First-principles data

Calculations on RbTaSe3 (Cmc21) with HSEsol yield a computed min. direct gap of 0.24 eV and a ρ of 5.86 g cm⁻³. Calculations on PBr4Cl3 (No. 11) with HSE yield a computed min. direct gap of 2.97 eV. With r²SCAN+rVV10, we obtain for RbLiReCl6 (Pmmm) a computed min. direct gap of 0.73 eV. Calculations on PbMnF6 (R-3) with HSE yield a computed min. direct gap of 4.32 eV and a ρ of 4.58 g cm⁻³. With HSE, we obtain for CsLu5Se8 (No. 12) a computed min. direct gap of 2.19 eV. With HSE, we obtain for GaAlN2 (Pna21) a computed min. direct gap of 4.41 eV, a ρ of 4.77 g cm⁻³ and a formation energy with respect to competing phases of 2 meV/atom. Calculations on Li2IBr (No. 156) with HSE yield a computed min. direct gap of 5.12 eV, a ρ of 3.17 g cm⁻³ and a formation energy with respect to competing phases of 12 meV/atom. Experimentally, BiCuS2 (Pnma) has a band gap of 1.65 eV (approximate value). With HSE, we obtain for BiCuS2 (P3m1) a computed min. direct gap of 1.05 eV. With r²SCAN+rVV10, we obtain for CaBi2HgO4 (No. 123) a computed min. direct gap of 1.34 eV. Calculations on CaThF6 (No. 225) with HSE yield a computed min. direct gap of 9.13 eV and a ρ of 3.53 g cm⁻³. With HSE, we obtain for CaZnSi2P4 (No. 7) a computed min. direct gap of 1.98 eV. Calculations on Cs3LiPb4 (No. 63) with HSE yield a computed min. direct gap of 0.13 eV.